First-principles data

GGA-PBEsol predicts that rhombohedral InC3O6H3 (space group R3m) (remark: doubtful) has an orientationally averaged effective hole mass (harmonic average) of 1.552 mₑ.

r²SCAN gives monoclinic In3Hg3As2PSe3 (space group Cm) (+3% biaxial strain in the (010) plane) a longest P–neighbour distance in the first coordination sphere of 2.613 angstrom and an out-of-plane strain normal to (010) of -2.337 %.

r²SCAN gives SrRuGe3 (space group I4mm) a c-axis resistivity scaling figure of merit (ρ0λ) of 18.06 10⁻¹⁶ Ω m².

PET-OMat-S (machine-learned potential) gives tetragonal Ga2MoVSc2 (space group P-4m2) an E_form of -0.36 eV atom⁻¹.

r²SCAN gives cubic Ir7Ru (space group Fm-3m) a lowest ω_opt(Γ) (< 0 if imaginary) of 108.9 1/cm.

vdW-DF-cx gives MgIr3 (space group Imm2) an E_form of -0.23 eV atom⁻¹.

r²SCAN predicts that Sr2CaAl (space group P4mm) has an electronic DOS in a window of about ±0.2 eV centered on the Fermi energy of 0.886 states/eV per atom.

LAK gives cubic AlNiFeTi (space group F-43m) a magnetization M of 0.25 μB per atom.

LDA gives cubic Ni4SnZr (space group F-43m) (at 2.5 GPa) a calculated electronic band gap of 0.00 eV.

GGA-PBEsol gives TiNi2 (space group Fd-3m) a Poisson's ratio (Hill) of 0.291, an isotropic aggregate VP of 6.676 km s⁻¹, a vt (polycrystal) of 3.623 km s⁻¹ and a Debye temperature (elastic) of 524.5 K.

PET-OMat-S (machine-learned potential) predicts that tetragonal Al3AuRu2 (space group P4/mmm) has an average volume per atom of 14.4 Å³/atom.

GGA-PBEsol gives hexagonal GaRuTi (space group P-62m) an average volume per atom of 14.4 Å³/atom.

HISS+SOC predicts that tetragonal CdSiN2 (space group I-42d) (at 5 GPa) has a calculated minimum vertical band gap of 4.535 eV.

GGA-PBEsol predicts that K2SiCl6 (space group Fm-3m) (on the lattice of Rb2SiCl6) (remark: without LO-TO splitting) has a maximum zone-center phonon frequency (no LO-TO splitting) of 414 1/cm.

HSE gives rhombohedral PtCdH6 (space group R-3) a bulk modulus K of 27 GPa.

MS0 gives rhombohedral RhPbCl6 (space group R-3m) an E_form of -0.76 eV atom⁻¹.